First-principles data

Q: What does HSE12 give for an atomically thin sheet of NbSe₂Cl₂ (ΔL/L0 = +2% along the in-plane direction orthogonal to a shortest lattice vector, other dimensions clamped)?
A: The E_vac − E_VBM is 6.10 eV.

Task: estimate the HSEsol result for an atomically thin sheet of ScGeBiTe₄ (+1% equibiaxial in-plane strain) (remark: doubtful).
Answer: E_vac − E_VBM 6.27 eV

Task: estimate the r2SCAN result for an atomically thin sheet of GeBiSbTe₄ (+2.4% equibiaxial in-plane strain) (remark: doubtful).
Answer: E_vac − E_VBM 5.50 eV

Q: What does r2SCAN give for an atomically thin sheet of GeSb₂Te₄ (remark: doubtful)?
A: The E_vac − E_VBM is 5.12 eV.

Q: What does WC give for an atomically thin sheet of WMoS₃Se (uniaxial strain of +1% in the sheet plane, transverse to the shortest primitive vector) (remark: doubtful)?
A: The E_vac − E_VBM is 5.91 eV.

Task: estimate the PBEsol result for a sheet of SnS2 (+1.2% biaxial strain in its plane).
Answer: E_vac − E_VBM 6.83 eV

Q: What does PBEsol give for a sheet of SnPbSe2 (on the lattice of SnHgSe2) (remark: doubtful)?
A: The E_vac − E_VBM is 5.43 eV.

Task: estimate the HSE06@PBE result for an atomically thin sheet of SnGeS₃ (+2% equibiaxial in-plane strain).
Answer: E_vac − E_VBM 6.30 eV

Task: estimate the MS0 result for an atomically thin sheet of Ge₂SeTe (εxx = +3%, other strain components zero, x ∥ shortest lattice vector) (remark: doubtful).
Answer: E_vac − E_VBM 4.57 eV

Q: What does HSE06 give for an atomically thin sheet of PbFBr (constrained to the PbFI lattice)?
A: The E_vac − E_VBM is 7.88 eV.

Task: estimate the rSCAN result for an atomically thin sheet of PbI₂ (+1% equibiaxial in-plane strain).
Answer: E_vac − E_VBM 6.78 eV

Q: What does r2SCAN give for a sheet of In2BrI (remark: doubtful)?
A: The E_vac − E_VBM is 5.90 eV.

Task: estimate the PBEsol+D3(BJ) result for an atomically thin sheet of BiSbTe₃ (+1% uniaxial strain along the shortest lattice vector).
Answer: E_vac − E_VBM 5.14 eV

Q: What does r2SCAN give for a sheet of Tl3Ga3Se4Te2 (remark: doubtful)?
A: The E_vac − E_VBM is 5.30 eV.

Task: estimate the HSE06@PBE result for a sheet of BiOI (+0.75% biaxial strain in its plane).
Answer: E_vac − E_VBM 6.90 eV

Q: What does LDA give for a sheet of HfSSe (on the lattice of TaSSe)?
A: The E_vac − E_VBM is 5.95 eV.